Calculated properties

crystal, system, functional, remark, ¹⁷O quadrupole coupling C_Q (eQV_zz/h) [MHz], quadrupolar asymmetry
InGaZnO4 (amorphous), "O atom (neighbours Zn at 1.87 Å (which has 4 O), Zn at 1.93 Å (5 O), Ga at 1.95 Å (5 O); 2.6 Å from the defect) at interstitial H (charge -1; as H on metal; nearest metals Ga at 1.8 Å, In at 1.9 Å, Ga at 2.7 Å, Zn at 3.0 Å and In at 3.1 Å)", LAK on r2SCAN geometries, such values missed their lab check; a learned potential made the glass; usually not the lowest form at this charge, 1.43, 0.77